| crystal | space group | case | theory | remark | result |
|---|---|---|---|---|---|
| TaNi4Pd | F-43m | (110) surface, ending in TaNi2Pd over 2 Ni and, on the other side, ending in 2 Ni over TaNi2Pd | r²SCAN | - | mean surface energy 2.63 J/m²; mean tensile surface stress averaged over directions 2.3 N/m |
| technetium trichloride | C2/m | - | r2SCAN+rVV10 | - | exfoliation energy 15.5 meV/Å²; exfoliation energy 56 meV/atom; layer ionisation energy 5.56 eV; layer electron affinity 5.32 eV |
| Rb₄Mg₃H₁₀ | Cmce | Cu incorporated on the Mg sublattice (Cu(Mg)), frac. coords [0, 0.12, 0.84], Wyckoff symbol 8f | DD-RSH-CAM | further charges may be stable | transition level above valence band (+3/+2) 1.13 eV; transition level below conduction band (+3/+2) 4.94 eV; transition level above valence band (+2/+1) 1.86 eV; transition level below conduction band (+2/+1) 4.20 eV; transition level above valence band (+1/0) 2.84 eV; transition level below conduction band (+1/0) 3.22 eV |
| CaAl₂O(BO₃)₂ | R3̄c | interstitial H atom (Hᵢ), at the chemical potential limit most favorable to the defect | r2SCAN with HSE06 band edges | - | formation energy with Fermi level at valence band top (charge +1) -2.34 eV; formation energy with Fermi level at valence band top (charge -1) 5.71 eV |
| Pb₅Ti₅O₁₄ | P1 | Pb vacancy (V(Pb)), Wyckoff site 1a, x = 0.8, y = 0.22, z = 0.41 | r2SCAN with HSE06 band edges | further charges may be stable; Its formation energy is below zero at every Fermi level, so either the crystal takes up this defect in bulk, or a competing phase that would limit it isn't listed | transition level above valence band (+2/0) 0.50 eV; transition level below conduction band (+2/0) 0.88 eV; transition level above valence band (0/-2) 0.71 eV; transition level below conduction band (0/-2) 0.67 eV |
| Na₂BeSiO₄ | P2₁/c | Na vacancy (V(Na)), 4e site at (0.26, 0.68, 0.14), most favorable growth conditions for the defect | r2SCAN with HSE06 band edges | further charges may be stable | formation energy with Fermi level at valence band top (charge 0) 1.51 eV; formation energy with Fermi level at valence band top (charge -1) 3.35 eV |
| monoclinic zirconia | P2₁/c | C incorporated on the O sublattice paired with Mg incorporated on the Zr sublattice (C(O)–Mg(Zr)) | HSE06 | C_O(+6) may not be converged | binding energy (positive if they attract) (C_O(+6) + Mg_Zr(-2) → C_O–Mg_Zr(+4)) 3.50 eV |
| BaHfN2 | P4/nmm | La on Ba's site | HSE06 | - | transition level above valence band (+1/0) 2.29 eV; transition level below conduction band (+1/0) 0.00 eV |
| Sr₃Ir₄Sn₁₃ | Pm3̄n | neutral Sn vacancy (V(Sn)), Wyckoff position 2a at (0, 0, 0), Sn-rich limit | r²SCAN | Another defect let the crystal relax to a form that is 3 meV per atom lower, so the crystal may be unstable, though in a metal so small a gain may come from the sampling of k-points | formation energy -0.02 eV |
| CsBeAsO₄(100) surface | Pna2₁ | outermost layer half a plane of Cs₂O₂, subsurface BeAs, 2 O, O, O, 2 O, BeAs and Cs₂O₂, from the bulk band edges | HSE06 | - | electron affinity 0.54 eV |
| ordered Hg₀.₂₅Zn₀.₇₅Te(010) surface | Pmn2₁ | outermost layer Zn₂Te₂, subsurface Te | r2SCAN+rVV10 | - | surface energy 0.37 J/m2 |
| SrMg2N2 | P-3m1 | Al on Mg's site | r2SCAN with HSE06 band edges | - | transition level above valence band (+1/0) 2.90 eV; transition level below conduction band (+1/0) 0.01 eV |
| MgSO₄·H₂O | C2/c | C incorporated on the O sublattice (C(O)), frac. coords [0.03, 0.3, 0.1], Wyckoff symbol 8f | r2SCAN with HSE06 band edges | - | transition level above valence band (+2/+1) 1.75 eV; transition level below conduction band (+2/+1) 5.92 eV; transition level above valence band (+1/0) 2.94 eV; transition level below conduction band (+1/0) 4.74 eV; transition level above valence band (0/-1) 3.76 eV; transition level below conduction band (0/-1) 3.92 eV |
| AgCrF₆ | P1̄ | - | r2SCAN+U+rVV10 | - | energy above hull 0.0 meV/atom; density 4.59 g/cm³ |
| orthorhombic lead zirconate | - | N incorporated on the O sublattice (N(O)), Wyckoff position 4f (0, 0.5, 0.27) | r2SCAN with HSE06 band edges | - | emission width at 300 K (electron capture at charge 0) 0.55 eV |
| cassiterite (tin dioxide) | - | Al incorporated on the Sn sublattice (Al(Sn)) | HSE06 | - | transition level above valence band (+1/0) 0.28 eV; transition level below conduction band (+1/0) 2.57 eV; transition level above valence band (0/-1) 0.75 eV; transition level below conduction band (0/-1) 2.09 eV |